Calculated properties

Q: What does r²SCAN give for Ru5Hf4Mg [P4/mmm]?
A: The Im ε_inter at ħω = 3 eV is 18 and the Im ε_inter at ħω = 5 eV is 12.

Task: estimate the r²SCAN result for L12 Pt3In [Pm-3m].
Answer: Im ε_inter at ħω = 0.5 eV 19, Im ε_inter at ħω = 0.75 eV 31, Im ε_inter at ħω = 1 eV 31, Im ε_inter at ħω = 1.25 eV 22, Im ε_inter at ħω = 1.5 eV 27 and Im ε_inter at ħω = 2 eV 42

Task: estimate the r²SCAN result for PdCa2SrBa [P4/mmm].
Answer: Im ε_inter at ħω = 3 eV 4.3 and Im ε_inter at ħω = 5 eV 2.3

Q: What does r²SCAN give for SnFe5 [Cmmm]?
A: The Im ε_inter at ħω = 0.5 eV is 48, the Im ε_inter at ħω = 0.75 eV is 30, the Im ε_inter at ħω = 1 eV is 23, the Im ε_inter at ħω = 1.25 eV is 22, the Im ε_inter at ħω = 1.5 eV is 21 and the Im ε_inter at ħω = 2 eV is 17.

Task: estimate the r2SCAN+rVV10 result for Y5SnTe5 [C2/m].
Answer: Im ε_inter at ħω = 0.5 eV 3.2, Im ε_inter at ħω = 0.75 eV 3.4, Im ε_inter at ħω = 1 eV 1.8, Im ε_inter at ħω = 1.25 eV 3.4, Im ε_inter at ħω = 1.5 eV 6.9 and Im ε_inter at ħω = 2 eV 5.5

Q: What does r²SCAN give for AlAgMg14 [P4/mmm]?
A: The Im ε_inter at ħω = 3 eV is 2.8 and the Im ε_inter at ħω = 5 eV is 0.62.

Task: estimate the r²SCAN result for CaZnPb [P63/mmc].
Answer: Im ε_inter at ħω = 3 eV 15 and Im ε_inter at ħω = 5 eV 5.7

Task: estimate the r²SCAN result for In2Mg5 [Cmcm].
Answer: Im ε_inter at ħω = 0.5 eV 80, Im ε_inter at ħω = 0.75 eV 58, Im ε_inter at ħω = 1 eV 49, Im ε_inter at ħω = 1.25 eV 64, Im ε_inter at ħω = 1.5 eV 53 and Im ε_inter at ħω = 2 eV 24

Task: estimate the r²SCAN result for Ca2LaRh9 [R-3m].
Answer: Im ε_inter at ħω = 3 eV 13 and Im ε_inter at ħω = 5 eV 6.9

Q: What does r²SCAN give for MoWNb3 [C2/m]?
A: The Im ε_inter at ħω = 3 eV is 21 and the Im ε_inter at ħω = 5 eV is 24.

Task: estimate the r²SCAN result for In5Sb [P-62m].
Answer: Im ε_inter at ħω = 0.5 eV 164, Im ε_inter at ħω = 0.75 eV 108, Im ε_inter at ħω = 1 eV 74, Im ε_inter at ħω = 1.25 eV 51, Im ε_inter at ħω = 1.5 eV 35 and Im ε_inter at ħω = 2 eV 19

Q: What does r²SCAN give for Sr3Ir4Ge4 [I-43m]?
A: The Im ε_inter at ħω = 0.5 eV is 80, the Im ε_inter at ħω = 0.75 eV is 29, the Im ε_inter at ħω = 1 eV is 11, the Im ε_inter at ħω = 1.25 eV is 18, the Im ε_inter at ħω = 1.5 eV is 19 and the Im ε_inter at ħω = 2 eV is 11.

Task: estimate the r²SCAN result for SnPdRh2 [P4/mmm].
Answer: Im ε_inter at ħω = 0.5 eV 26, Im ε_inter at ħω = 0.75 eV 36, Im ε_inter at ħω = 1 eV 42, Im ε_inter at ħω = 1.25 eV 37, Im ε_inter at ħω = 1.5 eV 35 and Im ε_inter at ħω = 2 eV 27

Task: estimate the r²SCAN result for LaPtZn3 [Cmcm].
Answer: Im ε_inter at ħω = 0.5 eV 80, Im ε_inter at ħω = 0.75 eV 83, Im ε_inter at ħω = 1 eV 55, Im ε_inter at ħω = 1.25 eV 33, Im ε_inter at ħω = 1.5 eV 22 and Im ε_inter at ħω = 2 eV 18

Q: What does r²SCAN give for Mn6CaP4 [P-6m2]?
A: The Im ε_inter at ħω = 0.5 eV is 37, the Im ε_inter at ħω = 0.75 eV is 28, the Im ε_inter at ħω = 1 eV is 23, the Im ε_inter at ħω = 1.25 eV is 24, the Im ε_inter at ħω = 1.5 eV is 19 and the Im ε_inter at ħω = 2 eV is 16.

Task: estimate the r²SCAN result for Pd2TbSi [Pnma].
Answer: Im ε_inter at ħω = 3 eV 11 and Im ε_inter at ħω = 5 eV 7.5